Simulation summary

compound	space group	case	method	remark	work function [eV]	observed
Mo$_{3}$CrC$_{2}$N$_{2}$	P-6m2	(11-20)-oriented surface, 7.1 Å thick film	DFT-PBEsol	doubtful	4.11	-
MnP-type CrP	-	(010)-oriented surface, 9.1 Å thick film	DFT-r2SCAN	doubtful	4.57	-
HfSTe	P3m1	sheet, 5 layers	r2SCAN+rVV10+SOC	doubtful	4.85	-
α-rhombohedral B	-	(0001)-oriented surface, 4.2 Å thick film	DFT-r2SCAN	-	5.23	B (phase not stated): work function 4.5 eV (photoelectric)
CdO	Fm-3m	(001) surface, 11.7 Å film	DFT-PBEsol	-	5.01	-
FeB-type TiSi	Pnma	(010)-oriented surface, 5.5 Å thick film	DFT (LDA)	-	4.35	-
vacancy-ordered double perovskite Rb2WCl6	Fm-3m	(111) surface, 17.0 Å film	r2SCAN+rVV10	-	4.09	-
Ni$_{3}$Pt	C2/m	(100)-oriented surface, 8.5 Å thick film	DFT-PBE	-	5.22	-
VHfS$_{4}$	C2/m	isolated sheet, 2 ML	DFT-r2SCAN	-	6.15	-
NiPtCo	P3m1	(11-20)-oriented surface, 6.6 Å thick film	DFT-PBE	-	4.74	-
B$_{3}$NP$_{2}$	Imm2	(100)-oriented surface, 4.5 Å thick film	SCAN	-	5.84	-
CsCl-type MoTa	-	(110)-oriented surface, 4.5 Å thick film	DFT-PBE	-	4.57	-
TaSiC$_{2}$	P6$_{3}$mc	(10-10)-oriented surface, 13.9 Å thick film	DFT-PBE	-	4.03	-
orthorhombic PdSi	-	(100)-oriented surface, 11.1 Å thick film	DFT (LDA)	-	4.98	-
CrCdSe$_{2}$	R3m	(11-20)-oriented surface, 8.3 Å thick film	WC	-	4.94	-
CoAgLaGe$_{2}$	I-4m2	(100)-oriented surface, 6.3 Å thick film	DFT-PBEsol	-	3.82	-